When the (20-1) surface of Sc5C [C2/m] is calculated with r2SCAN meta-GGA, the electron work function is 3.3 eV. We ran r2SCAN meta-GGA on the (221) surface of tetragonal Nb4NiSi [P4/mcc] (non-spin-polarized) and found that its electron work function is 4.1 eV. We ran r²SCAN+rVV10 on the (001) surface of HfTaSe [P4/nmm] and found that its electron work function is 4.0 eV. We ran r2SCAN meta-GGA on the (102) surface of tetragonal Ir2ZnSi [P4/mmm] and found that its electron work function is 5.2 eV. When the (151) surface of orthorhombic La2Sn5 [Cmmm] is calculated with r2SCAN meta-GGA, the electron work function is 3.5 eV. We ran r2SCAN meta-GGA on the (101) surface of orthorhombic ScPtSi2 [Pnma] and found that its electron work function is 4.2 eV. We ran r2SCAN meta-GGA on the (331) surface of cubic CeRh2Au [Fm-3m] and found that its electron work function is 3.4 eV. When the (131) surface of orthorhombic Sc4BiS2 [Cmcm] is calculated with r2SCAN meta-GGA, the electron work function is 3.4 eV. When the (211) surface of cubic TiW3 [Fm-3m] is calculated with r2SCAN meta-GGA, the electron work function is 4.1 eV. When the (111) surface of NaB6 [Pm-3m] is calculated with DFT (PBEsol), the electron work function is 5.2 eV. We ran r²SCAN+rVV10 on the (10-10) surface of hexagonal Ti3V2Ge3 [P6_3/mcm] and found that its electron work function is 4.9 eV. When the (001) surface of HfTiRe [P4/nmm] is calculated with r2SCAN meta-GGA, the electron work function is 3.7 eV. We ran r2SCAN meta-GGA on the (010) surface of orthorhombic Lu2Pt [Pnma] and found that its electron work function is 3.3 eV. We ran r²SCAN+rVV10 on the (111) surface of orthorhombic SrPtSi2 [Cmcm] and found that its electron work function is 3.9 eV. When the (311) surface of cubic Ni2InO4 [Fd-3m] is calculated with r2SCAN meta-GGA, the electron work function is 5.0 eV. When the (130) surface of Ti3SnO [Cmcm] is calculated with r2SCAN meta-GGA, the electron work function is 3.9 eV.